Simulation summary

compound & space group & system & method & remark & result \\
\hline
the aqueous cleavage of the Ga-As bond of GaCl2(H2O)-AsH2 (a cluster model of GaAs) by OH⁻ & - & 3 further explicit waters, etchant at 1 mol/L, hydrolysis & ωB97M-V/SMD//B3LYP-D4 & this method missed its lab check; the metal has fewer neighbors than in many solids, so may react far more easily than its film; the metal may hold too few waters; ωB97M-V's barriers on metals are below measured ones & ΔG‡(25 °C, largest rise from reactants or any earlier minimum) 107.5 kJ/mol; log10 k (Eyring, per bond, k in s⁻¹, 25 °C, 1 M etchant) -6.0 \\
gaseous ZrH4 & - & name: zirconium tetrahydride & r²SCAN-D4//ωB97X-D3(BJ) & not checked against measurements & vertical ionisation energy (VIE) 10.56 eV; first adiabatic ionization energy (cation relaxes to a rearranged structure) 8.18 eV; electron affinity at the fixed neutral geometry 0.67 eV; EA_adiab 0.97 eV; first VDE of the corresponding monoanion 1.14 eV \\
an isolated pair of neutral Ar and Rb atoms & - & lowest electronic state found, spin-unrestricted & scalar-relativistic CCSD(T) & unlike r2SCAN's & number of excess majority-spin electrons at a distance of 1.1 Å 1 \\
a 6-atom Rh cluster on W(110) & - & lowest form found, unreacted with the surface & r²SCAN+rVV10 & this method missed its lab check & average adatom–adatom binding energy per atom of the cluster, isolated-adatom reference (positive = attractive) 0.18 eV; E$_{detach}$ (one atom to an isolated adatom) 0.18 eV; per-atom energy with the bulk metal as zero -0.71 eV; E$_{b}$ = (E$_{slab}$ + n E$_{atom}$ − E$_{cluster}$/slab)/n 6.50 eV; fragmentation energy into adsorbed clusters of 4 and 2 atoms 0.41 eV; fragmentation energy into adsorbed clusters of 3 and 3 atoms 0.47 eV \\
ZrAu$_{3}$ & Pmmn, orthorhombic & a < b setting & r²SCAN + spin-orbit coupling & not checked against measurements & squared Drude plasma frequency (ħω_p)² along a 14.2 eV²; b-axis Drude plasma energy squared 24.5 eV²; (ħω_p,c)² 12.3 eV² \\
solid Pd(C9H12F6NO2)2 (C9H12F6NO2 has SMILES COCCN=C(C)CC([O-])(C(F)(F)F)C(F)(F)F) & - & molecular crystal, space group P-1, 1 formula unit per primitive cell & r²SCAN-D4//rev-vdW-DF2 & the same calculation in rev-vdW-DF2 missed its lab check on differences between like compounds & electronic sublimation energy (no vibrational corrections) 152.3 kJ/mol; enthalpy of sublimation at 298 K 146.6 kJ/mol; D4 dispersion correction to the static sublimation energy 86.7 kJ/mol \\
O_i in a-In-Ga-Zn-O (In:Ga:Zn = 5:1:6) & - & at a site where it rests at charge 0 as a peroxide ion, with O bonded to Zn at 2.00 Å, In at 2.18 Å, and O bonded to Zn at 2.05 Å, In at 2.20 Å, In at 2.34 Å, Fermi level at the conduction band minimum, against ½O2 & DFT (r2SCAN) & a learned potential made the glass; not checked against measurements, and a related check on crystals missed; one site in one model & E$_{f}$ (q = 0) 0.85 eV \\
(Al, F) co-doped rutile TiO$_{2}$ with 1 Al replacing Ti and 1 F replacing O in 16 formula units & - & clamped single-domain crystal at 0 K, lowest-energy atomic arrangement found, optimized at zero stress, space group Cm, referred to ideal rutile axes a ≤ b & DFT (PBEsol) & the same calculation in r2SCAN+rVV10 missed its lab check; the cell is polar, so this may be a frozen ferroelectric's response; undoped rutile TiO2 comes out much too soft & lowest principal static k-value 181; intermediate principal component of the diagonalized static dielectric tensor 217; largest eigenvalue of the static dielectric tensor 540 \\